1. 4H-silicon carbide (P6<sub>3</sub>mc, #186), substitutional iridium on the silicon site, 4H polytype, charge 0, spin 1/2, on the hexagonal site of Si, about Cs symmetry, nucleus: C with 3 Si at 1.86 to 1.90 Å and 1 Ir at 1.99 Å, 1.99 Å from the atom with the most spin, mean of 2 alike: PBEsol on HSE06 geometries isotropic ¹³C hyperfine coupling a -1.45 MHz, axial ¹³C hyperfine coupling b (A∥ = a + 2b) 5.12 MHz, net spin on the atom (in its Voronoi cell) 0.060 electrons